Simulation summary

O interstitial at the asymmetric Σ75 (3 -4 0)/(2 -11 10) grain boundary in fcc Cu (misorientation 52.2°), MLFF-screened site, rank 69 out of 96 counting from the most stable, areal solute concentration 1.04 atoms/nm² / RPBE (remark: not checked against measurements; it moved off that site as it relaxed) / segregation energy relative to the most stable bulk Cu site (negative = bound): -0.46 eV